DFT results

Task: estimate the HSE06 + Boltzmann transport with a constant mean free path result for LuNi2Si2 in #139 (r2SCAN-relaxed structure) (remark: not checked against measurements).
Answer: Δρ⊥/ρ0 (orbital, averaged over three axes, Bλ = 100 T·nm) 0.83 %, Δρ⊥/ρ0 (orbital, averaged over three axes, Bλ = 1000 T·nm) 22 %, longitudinal orbital MR (three-axis average, field × mean free path = 100 T nm) 0.44 % and longitudinal orbital MR (three-axis average, field × mean free path = 1000 T nm) 12 %

Task: estimate the r2SCAN (VASP) result for Si on C's site at the quadruple Shockley stacking fault (4,4) on (0001) in SiC in P63mc (4H polytype, Zhdanov numbers counted towards the Si face, charge 0, relative to its cubic site in the bulk) (remark: not checked against measurements).
Answer: site energy at 0.9 Å from the fault center toward the cation face (hexagonal stacking) 0.034 eV, relative energy of the site in a cubic-stacked layer 1.6 Å from the fault centre towards the anion-terminated face 0.007 eV, site energy at 3.5 Å from the fault center toward the cation face (cubic stacking) 0.022 eV, relative energy of the site in a cubic-stacked layer 4.1 Å from the fault centre towards the anion-terminated face 0.036 eV and relative defect energy ΔE at a hexagonal (h) site 14.2 Å from the fault mid-plane towards the anion-polar face 0.043 eV

Q: What does rev-vdW-DF2//r2SCAN+rVV10 give for the reaction H2(g) + C2H5* → H* + C2H6(g) (exchange with a surface group; the molecule's H atom bonds to the surface group's C atom, and the rest of the molecule stays on the surface) at a surface Ga atom on otherwise clean (11-20)-oriented GaN surface (H on an adjacent N, 1.14 nm² surface cell) (remark: not checked against measurements)?
A: The activation energy from the adsorbed state is 1.56 eV, the apparent barrier referenced to separated reactants is 1.46 eV, the barrier for the back reaction of the adsorbed products is 1.83 eV and the maximum uphill energy along the full pathway through desorption, from any state to any later one is 1.56 eV.

Q: What does DFT (r2SCAN) give for magnesium and silicon co-doped zinc blende AlN, 4.17 at.% Mg and 4.17 at.% Si on the cation sublattice (σ = 0, single SQS configuration, Al44Mg2Si2N48) (remark: not checked against measurements)?
A: The unit-cell edge length a is 4.374 angstrom.

Q: What does transition-state theory on optB88-vdW//r2SCAN+rVV10 give for the reaction OH* + CF3COOH → O2CCF3* + H2O on methylated amorphous SiO2 with 2.8 Si-CH3/nm² and 1.4 OH/nm² (model of SiOCH) (1.45 nm² slab cell, gas phase at 10 Pa) (remark: r2SCAN+rVV10 missed its lab check on sticking probabilities; one patch of a glass that a learned potential made; the slab may have a lower form)?
A: The Arrhenius activation energy of the surface reaction starting from the adsorbed state at 250 °C is 1.04 eV, the log10 of the first-order rate constant for reaction of the adsorbed species, in s⁻¹, at 250 °C is 2.2, the log10 of the reverse rate constant in s⁻¹ at 250 °C is 4.8 and the base-10 logarithm of the reactive sticking coefficient, 250 °C is -7.8.

Q: What does hybrid DFT (HSE06) give for Ga at the Ti position in rutile titania in #136 (charge +1, spin 1, about Cs symmetry, nucleus: O with 3 Ti at 1.93 to 2.00 Å, 2.75 Å from the atom with the most spin, mean of 4 alike)?
A: The p-orbital spin population in the atom's PAW sphere is 0.017 electrons.

Q: What does transition-state theory on HSE06-D3(BJ)//r2SCAN+rVV10 give for the etch step CF3I(g) → CF3 (on 1 O and 1 Zr) + I (on 2 Zr) (CF3I breaking its C-I bond) on bare m-ZrO2(-111) (1.33 nm² surface cell) (remark: not checked against measurements)?
A: The log10 of the forward rate per vacant site (s⁻¹) from the gas at a reactant partial pressure of 1 Torr and 250 °C is -12.0, the log10 of the forward rate per vacant site (s⁻¹) from the gas at a reactant partial pressure of 1 Torr and 600 °C is -6.7, the base-10 logarithm of the first-order rate constant in s⁻¹ for reaction of the adsorbed reactant at 25 °C is -21.9, the base-10 logarithm of the first-order rate constant in s⁻¹ for reaction of the adsorbed reactant at 250 °C is -7.1 and the base-10 logarithm of the first-order rate constant in s⁻¹ for reaction of the adsorbed reactant at 600 °C is 0.8.

Q: What does RPBE ΔSCF on r2SCAN+rVV10 geometries give for a C atom (in CH3; bonded to 3 H, and to 3 Ru of the surface) of the adsorbed product of the step OMe* → O* + CH3* (earlier: OMe is adsorbed alone) on clean Ru(0001) surface (θ = 0.99 nm⁻²) (remark: not checked against measurements; the product may have lower forms)?
A: The core-level C 1s binding-energy shift (relative to C bonded to 3 H and O in gaseous MeOH, after adding the adsorbate-free surface's work function) is -3.38 eV.

Q: What does RPBE//r2SCAN+rVV10 give for the ligand transfer F* + SOCl2 → Cl* + SOFCl, which hands Cl to a top Hf atom (originally bonded to 5 F and 3 O) on fluorinated monoclinic HfO2(-111), with 18.3 F per nm² (1.31 nm² cell) (remark: r2SCAN+rVV10 missed its lab check on barriers; a higher saddle may lie on the way; other bonds change too; the barrier may be largely the molecule's release from another site; the starting site has a lower form; the surface is metastable, as it has a lower form)?
A: The activation energy from the adsorbed state is 0.51 eV, the energy of the TS referenced to the separated reactants is 0.95 eV, the ETS − E_products(ads) is 0.09 eV and the effective activation energy Ea,eff (largest uphill climb from any state to a later one, desorption included) is 0.95 eV.

Q: What does B2GP-PLYP-D3(BJ)//ωB97X-D3(BJ) give for gaseous GaHCl2 (name: dichlorohydridogallium) (remark: not checked against measurements)?
A: The adiabatic IP is 10.91 eV, the electron affinity (vertical) is 0.07 eV, the adiabatic electron affinity (EA_a) is 1.24 eV and the vertical detachment energy (VDE) of the anion is 2.45 eV.

Task: estimate the r2SCAN on r2SCAN+rVV10 geometries result for an O atom (bonded to C, and to 3 Mo of the surface) of intact adsorbed EtCOOH on clean Mo(110) surface (θ = 0.89 nm⁻²).
Answer: O Bader charge (ground state) -1.17 e, final-state partial charge on O from Bader analysis, including the charge of the core hole -0.77 e and Bader electrons gained by the adsorbate upon core-hole creation (overestimates the charge transfer) 0.60

Task: estimate the LAK on r2SCAN geometries result for an O atom (bonded to 1 In and 2 Ga; to 2 In and 2 Ga without the defect; 2.40 Å from the defect) at an O vacancy holding two H (charge +2; as one H on metal and a hydroxyl; the missing O was bonded to 1 In and 2 Ga; nearest metals Ga at 1.9 Å, Ga at 2.1 Å, In at 2.3 Å, Zn at 2.9 Å and Zn at 3.1 Å) in amorphous InGaZnO4 (remark: such values missed their lab check; a learned potential made the glass; includes a lasting rearrangement of the glass).
Answer: ¹⁷O quadrupolar coupling constant C_Q 4.05 MHz